## Mo3Si (#223), interstitial Au atom (Au(i))
PBEsol on r2SCAN geometries results
remark: not checked against measurements; it pushes an atom of Si off its site
solution energy of Au relative to bulk Au: 7.25 eV

## TaN (#189), interstitial Li atom (Li(i))
RPBE on r2SCAN geometries results
remark: not checked against measurements; may not be converged with the cell's size
solution energy of Li relative to bulk Li: 4.75 eV

## Al2Au (#225), V_Au–Ar complex, Ar coordinated by 8 Al, vacancy formation energy included, Ar referenced to Ar gas and removed Au to elemental Au
r2SCAN+rVV10 on rescaled r2SCAN geometries results
remark: not checked against measurements
solution energy E_sol excluding zero-point energy: 6.94 eV
energy of solution corrected for zero-point vibrations using r2SCAN frequencies: 6.96 eV

## ZrSi2 (#63), Bi at the Zr position (Bi(Zr)), element-rich limits at μ_i = μ_i(pure element) or where a vacancy formation energy reaches zero, other compounds neglected
DFT-r2SCAN results
remark: not checked against measurements
solution energy of Bi under Zr-rich conditions, relative to bulk Bi: 5.49 eV
solution energy of Bi under Si-rich conditions, relative to bulk Bi: 3.90 eV